Calculated properties

r2SCAN meta-GGA gives triclinic PtRh3W [P-1] an imaginary part of the interband dielectric function at 3 eV of 24 and an imaginary part of the interband dielectric function at 5 eV of 7.6.
r2SCAN meta-GGA gives CuMnSe2 [P-4m2] an imaginary part of the interband dielectric function at 0.5 eV of 12, an imaginary part of the interband dielectric function at 0.75 eV of 11, an imaginary part of the interband dielectric function at 1 eV of 3.5, an imaginary part of the interband dielectric function at 1.25 eV of 1.8, an imaginary part of the interband dielectric function at 1.5 eV of 0.85 and an imaginary part of the interband dielectric function at 2 eV of 0.59.
r2SCAN meta-GGA predicts that orthorhombic Ni2SnZr2 [Cmmm] has an imaginary part of the interband dielectric function at 0.5 eV of 44, an imaginary part of the interband dielectric function at 0.75 eV of 37, an imaginary part of the interband dielectric function at 1 eV of 32, an imaginary part of the interband dielectric function at 1.25 eV of 20, an imaginary part of the interband dielectric function at 1.5 eV of 16 and an imaginary part of the interband dielectric function at 2 eV of 21.
r2SCAN meta-GGA predicts that tetragonal Mn2ScSi2 [I4/mmm] has an imaginary part of the interband dielectric function at 0.5 eV of 37, an imaginary part of the interband dielectric function at 0.75 eV of 37, an imaginary part of the interband dielectric function at 1 eV of 27, an imaginary part of the interband dielectric function at 1.25 eV of 25, an imaginary part of the interband dielectric function at 1.5 eV of 26 and an imaginary part of the interband dielectric function at 2 eV of 18.
r2SCAN meta-GGA gives orthorhombic CoInSc [Cmcm] an imaginary part of the interband dielectric function at 3 eV of 16 and an imaginary part of the interband dielectric function at 5 eV of 10.
r2SCAN meta-GGA predicts that tetragonal Ba2Ga3GeZn4 [P-4m2] has an imaginary part of the interband dielectric function at 3 eV of 15 and an imaginary part of the interband dielectric function at 5 eV of 5.7.
r2SCAN meta-GGA gives orthorhombic Au2Sc5Si2 [Cmce] an imaginary part of the interband dielectric function at 0.5 eV of 65, an imaginary part of the interband dielectric function at 0.75 eV of 50, an imaginary part of the interband dielectric function at 1 eV of 35, an imaginary part of the interband dielectric function at 1.25 eV of 22, an imaginary part of the interband dielectric function at 1.5 eV of 17 and an imaginary part of the interband dielectric function at 2 eV of 15.
r2SCAN meta-GGA gives tetragonal As2CuZr [P4/nmm] an imaginary part of the interband dielectric function at 0.5 eV of 32, an imaginary part of the interband dielectric function at 0.75 eV of 22, an imaginary part of the interband dielectric function at 1 eV of 27, an imaginary part of the interband dielectric function at 1.25 eV of 32, an imaginary part of the interband dielectric function at 1.5 eV of 28 and an imaginary part of the interband dielectric function at 2 eV of 23.
r2SCAN+rVV10 gives EuPo [Fm-3m] an imaginary part of the interband dielectric function at 3 eV of 6.3 and an imaginary part of the interband dielectric function at 5 eV of 9.3.
r2SCAN meta-GGA predicts that Rh5Ga6 [Immm] has an imaginary part of the interband dielectric function at 3 eV of 11 and an imaginary part of the interband dielectric function at 5 eV of 6.3.
r2SCAN meta-GGA predicts that orthorhombic Cu2Pd3Si [Cmmm] has an imaginary part of the interband dielectric function at 3 eV of 8.5 and an imaginary part of the interband dielectric function at 5 eV of 5.6.
r2SCAN+rVV10 predicts that cubic AsPr [Fm-3m] has an imaginary part of the interband dielectric function at 0.5 eV of 5.2, an imaginary part of the interband dielectric function at 0.75 eV of 12, an imaginary part of the interband dielectric function at 1 eV of 12, an imaginary part of the interband dielectric function at 1.25 eV of 12, an imaginary part of the interband dielectric function at 1.5 eV of 11 and an imaginary part of the interband dielectric function at 2 eV of 8.9.
r2SCAN meta-GGA predicts that CoMn5S8 [F-43m] has an imaginary part of the interband dielectric function at 0.5 eV of 30, an imaginary part of the interband dielectric function at 0.75 eV of 23, an imaginary part of the interband dielectric function at 1 eV of 13, an imaginary part of the interband dielectric function at 1.25 eV of 10, an imaginary part of the interband dielectric function at 1.5 eV of 4.7 and an imaginary part of the interband dielectric function at 2 eV of 8.5.
r2SCAN meta-GGA predicts that tetragonal Ca2Mg [I4/mmm] has an imaginary part of the interband dielectric function at 3 eV of 4.1 and an imaginary part of the interband dielectric function at 5 eV of 2.5.
r2SCAN meta-GGA predicts that tetragonal Ge2Ni2PtRh [P4mm] has an imaginary part of the interband dielectric function at 3 eV of 17 and an imaginary part of the interband dielectric function at 5 eV of 9.1.
r2SCAN meta-GGA predicts that hexagonal AlLaSr [P6_3/mmc] has an imaginary part of the interband dielectric function at 3 eV of 9.3 and an imaginary part of the interband dielectric function at 5 eV of 7.3.